Simulation summary

compound & case & method & remark & momentum-transfer cross section (at 100 eV) [Å²] & momentum-transfer cross section (at 300 eV) [Å²] & momentum-transfer cross section (at 1000 eV) [Å²] & momentum-transfer cross section (at 3000 eV) [Å²] \\
\hline
isolated neutral Si–Nb diatomic system & lowest-energy electronic solution found, classical scattering integral over the repulsive part of the pair potential, energy as E$_{CM}$ & scalar-relativistic ωB97M-V & not checked against measurements & 3.79 & 2.26 & 1.09 & 0.519 \\
La–La pair (neutral atoms, isolated) & lowest-energy electronic solution found, classical scattering integral over the repulsive part of the pair potential, energy as E$_{CM}$ & scalar-relativistic PBE0 & not checked against measurements & 6.43 & 4.00 & 2.15 & 1.15 \\
isolated neutral B–Ca diatomic system & lowest-energy electronic solution found, classical scattering integral over the repulsive part of the pair potential, energy as E$_{CM}$ & scalar-relativistic MP2 & not checked against measurements & 2.01 & 1.05 & 0.410 & 0.155 \\
isolated neutral N–La diatomic system & lowest-energy electronic solution found, classical scattering integral over the repulsive part of the pair potential, energy as E$_{CM}$ & scalar-relativistic MP2 & not checked against measurements & 2.98 & 1.81 & 0.870 & 0.394 \\